Compound  Space group  System  Functional  Result
rock-salt CTa  Fm-3m, #225  -  r2SCAN+rVV10  W$_{ad}$ on Ni(111) (r²SCAN+rVV10) 3.39 J/m2
NbO  Pm-3m  partner: Ni(111), face: (1 1 0)  r2SCAN+rVV10  W$_{ad}$ on Ni(111) (r²SCAN+rVV10) 3.81 J/m2; wetting ratio with the nickel (111) surface calculated using r2SCAN with the rVV10 van der Waals correction 0.77
TiNbC2  R-3m  -  r2SCAN+rVV10  W$_{ad}$ on Ni(111) (r²SCAN+rVV10) 3.18 J/m2; interface energy with Ni(111) (r2SCAN+rVV10) 1.20 J/m2; wetting ratio with the nickel (111) surface calculated using r2SCAN with the rVV10 van der Waals correction 0.64